Computed values

Mg$_{2}$In$_{4}$AlZnSn$_{4}$ in I222, orthorhombic, -1.5% biaxial strain in the (010) plane
functional: r2SCAN
unit-cell parameter a: 6.387 Å
lattice constant b: 6.549 Å
cell parameter along the c axis: 13.94 Å
ρ: 6.125 g/cm³
average nearest-neighbor distance: 2.902 Å
distance from indium to the closest atom in its first coordination shell: 2.945 Å